At the PBE0-D3(BJ) on r²SCAN+rVV10 geometries level, the reaction La-O + H2 → La-H + H-O of one molecule with one La-O bond in LaAlO3 glass (one typical reaction site, bond length 2.64 Å, first shell of the attacked La: 7 O, of the leaving O: 2 Al and 1 La at 92° and 113° to the bond) (remark: a learned potential made the glass) shows a theoretical supercell bandgap at the Γ point prior to insertion of the molecule of 5.87 eV and a theoretical Γ-point electronic gap of the cell in the initial state (molecule in place, not yet reacted) of 5.91 eV.
At the PBE0-D3(BJ) on r²SCAN+rVV10 geometries level, the reaction Si-C + HCl → Si-Cl + H-C of one molecule with one Si-C bond in amorphous SiOCN with 11% H (modelled as Si40O40N18C10H14) (at one 1.88 Å bond picked as typical, with the attacked Si bonded to 2 O and 2 C, and the leaving C to 2 H and 2 Si at angles of 106°, 107° and 120° to the bond) (remark: the glass is a bond-switching model) shows a theoretical supercell bandgap at the Γ point prior to insertion of the molecule of 6.67 eV, a theoretical Γ-point electronic gap of the cell in the initial state (molecule in place, not yet reacted) of 6.73 eV, a theoretical band gap E_g at Γ for the transition structure of 6.41 eV and a theoretical E_g (supercell, Γ, product state) of 6.68 eV.